Ta6Co16Si7 G phase / r²SCAN / tantalum electric field gradient (Vzz) 11.2 ×10²¹ V/m² / Ta-site field-gradient asymmetry parameter 0.00 / Ta quadrupolar coupling magnitude 857 MHz / highest Ta NQR frequency 184 MHz
Cs2SnI5Cl (I4mm, no. 107) / r2SCAN+rVV10 / cesium electric field gradient (Vzz) 1.16 ×10²¹ V/m² / Cs-site field-gradient asymmetry parameter 0.05 / Cs quadrupolar coupling magnitude 0.096 MHz / highest Cs NQR frequency 0.021 MHz / tin electric field gradient (Vzz) 0.122 ×10²¹ V/m² / Sn-site field-gradient asymmetry parameter 0.00